First-principles data

With r2SCAN+rVV10, we obtain for single Pb atom on Se-deficient freestanding monolayer 1T-PtSe$_2$, one Se atom removed from the top surface (at the saddle point for penetration through the sheet) a Hirshfeld-partitioned spin magnetization on Pb of 0.00 μ_B and a total spin moment M$_{tot}$ of 0.0 μ_B.